Q: What does DFT (r2SCAN) give for VIr4Zn3 [Pmmn]?
A: The E_form is -0.4 eV atom⁻¹.

Q: What does DFT (r2SCAN) give for Mg3TeO6 [R-3]?
A: The E_form is -2.4 eV atom⁻¹.

Task: estimate the DFT (r2SCAN) result for Cs2Na10Pt13Cu10 [C2/m].
Answer: E_form -0.2 eV atom⁻¹

Q: What does DFT (r2SCAN) give for orthorhombic W₃ReC₄ [Fmm2]?
A: The E_form is -0.1 eV atom⁻¹.

Q: What does HSE06+D3 give for rhombohedral GaSeBr [R3m]?
A: The E_form is -0.8 eV atom⁻¹.

Q: What does r²SCAN+rVV10 give for rhombohedral Li₈Zn₂As₂Se₃ [R3̄m]?
A: The E_form is -1.1 eV atom⁻¹.

Task: estimate the r²SCAN+rVV10 result for δ-bismuth triborate.
Answer: E_form -2.4 eV atom⁻¹

Q: What does r²SCAN+rVV10 give for GeSbTe3 [R3m]?
A: The E_form is -0.1 eV atom⁻¹.

Q: What does r²SCAN+U give for CeRhO3 [Pnma]?
A: The E_form is -2.5 eV atom⁻¹.

Q: What does r²SCAN+rVV10 give for rhombohedral Ti₃ON [R3c]?
A: The E_form is -2.0 eV atom⁻¹.

Task: estimate the DFT (r2SCAN) result for hexagonal DyPdIn [P6̄2m].
Answer: E_form -0.9 eV atom⁻¹

Q: What does DFT (r2SCAN) give for hexagonal Ti₄Cu₂Au₃C₃ [P6₃/mmc]?
A: The E_form is -0.6 eV atom⁻¹.

Task: estimate the DFT (r2SCAN) result for Zr6Pb4C3 [R-3m].
Answer: E_form -0.7 eV atom⁻¹

Q: What does r²SCAN+rVV10 give for orthorhombic Cu₃P₄S₃I₃ [Pnma]?
A: The E_form is -0.2 eV atom⁻¹.

Q: What does DFT (r2SCAN) give for cubic Zr₄Pt₄In₃Te [P4̄3m]?
A: The E_form is -1.0 eV atom⁻¹.

Q: What does DFT (r2SCAN) give for orthorhombic BaLa₃GeN₂ [Cmcm]?
A: The E_form is -1.1 eV atom⁻¹.

Task: estimate the r²SCAN+rVV10 result for K7AsTeS [P63mc].
Answer: E_form -0.9 eV atom⁻¹

Task: estimate the DFT (r2SCAN) result for cubic Sr₁₂Pd₁₂Ag₁₂Zn₈Ga [Pm3̄m].
Answer: E_form -0.4 eV atom⁻¹

Task: estimate the DFT (r2SCAN) result for CsLaAu2Sb2 [P63/mmc].
Answer: E_form -0.9 eV atom⁻¹

Q: What does r²SCANh give for trigonal Cu₂InGaO₄ [P3̄m1]?
A: The E_form is -1.4 eV atom⁻¹.

As measured, ZrO2 (baddeleyite, P21/c) has a formation enthalpy of -258.2 kcal/mol.
Task: estimate the DFT (r2SCAN) result for cubic ZrO2 [Fm-3m].
Answer: E_form -3.7 eV atom⁻¹

Task: estimate the hybrid DFT (HSE06) result for orthorhombic ordered Mg₀.₅Zn₀.₅O [Pna2₁].
Answer: E_form -2.1 eV atom⁻¹

Q: What does DFT (r2SCAN) give for NaCl-type ThGe?
A: The E_form is -0.9 eV atom⁻¹.

Q: What does r²SCAN+rVV10 give for SrPbTe2 [I41/amd]?
A: The E_form is -1.3 eV atom⁻¹.

Q: What does DFT (r2SCAN) give for Ta2HgC [P-3m1]?
A: The E_form is -0.4 eV atom⁻¹.

In experiments on Sc2W3O12 (Pbcn), the formation enthalpy is -4657 kJ/mol.
Q: What does DFT (r2SCAN) give for rhombohedral Sc₂W₃O₁₂ (scandium tungstate) [R3̄c]?
A: The E_form is -2.8 eV atom⁻¹.

Task: estimate the DFT (r2SCAN) result for orthorhombic VSb (vanadium antimonide) [Cmcm].
Answer: E_form -0.3 eV atom⁻¹

Task: estimate the DFT (r2SCAN) result for KBa2SrRu2O9 [P63/mmc].
Answer: E_form -2.1 eV atom⁻¹

Q: What does DFT (r2SCAN) give for LaNb3O9 [Pnma]?
A: The E_form is -3.1 eV atom⁻¹.

Task: estimate the DFT (r2SCAN) result for cubic FeIr₂Be [Fm3̄m].
Answer: E_form -0.4 eV atom⁻¹

Q: What does DFT (r2SCAN) give for tetragonal ThAu₂Al₂ [P4/nmm]?
A: The E_form is -0.8 eV atom⁻¹.

Q: What does r²SCAN+rVV10 give for CsAlTe2 [C2/c]?
A: The E_form is -1.0 eV atom⁻¹.